First-principles data

* InGa5Te5Se [Cm], two-dimensional crystal, 2 layers thick: PBE+D3(BJ) (remark: doubtful) E_vac − E_CBM 4.12 eV
* BiSbSeTe2 [R3m], two-dimensional crystal, 3 layers thick: HSE06 (remark: doubtful) E_vac − E_CBM 4.69 eV
* α-Mg3Bi2 (11-20), 4.7 Å thick layer: HSE06 E_vac − E_CBM 3.35 eV
* zinc-blende MgSe (110) [F-43m], 12.6 Å thick layer: PBEsol E_vac − E_CBM 3.61 eV
* WMoSe3Te, two-dimensional crystal: LDA (remark: doubtful) E_vac − E_CBM 4.10 eV
* 1T-GeI2, two-dimensional crystal, 1L: PBE E_vac − E_CBM 3.69 eV
* InP (indium phosphide), (110) thin film, thickness ~8 Å, Sb replacing the outermost P atoms: PBE E_vac − E_CBM 3.63 eV
* hexagonal GaTe [P63/mmc], two-dimensional crystal, 1L: LDA E_vac − E_CBM 4.07 eV
* PbSe (lead selenide) [Cmcm], two-dimensional crystal, 1L: LDA E_vac − E_CBM 3.48 eV [lab value: PbSe (Fm-3m): electron affinity 4.2 eV]
* rhombohedral Sb2Se3 [R-3m], two-dimensional crystal, 1L: r2SCAN+D4 E_vac − E_CBM 4.79 eV [lab value: Sb2Se3 (Pnma): electron affinity 4.15 eV]
* Sr2MgB2O6 [C2/m], (100) surface, 8.0 Å film: PBE E_vac − E_CBM 1.22 eV
* SnGe (tin germanide) [F-43m], (110) slab, film thickness: 4.3 Å, termination: H: r2SCAN E_vac − E_CBM 3.23 eV
* MgTe (magnesium telluride), (10-10) thin film, ~12 Å thick: PBE+D3(BJ) E_vac − E_CBM 3.38 eV
* Mo3S4SeTe [Cm], sheet, 1 layer: PBEsol (remark: doubtful) E_vac − E_CBM 3.87 eV
* GeSn2S3Se3 [Cm], two-dimensional crystal, 2 layers thick: r2SCAN+rVV10 (remark: doubtful) E_vac − E_CBM 5.34 eV
* SrZrO2 [R3m], (11-20) surface, 5.5 Å film: r2SCAN E_vac − E_CBM 2.53 eV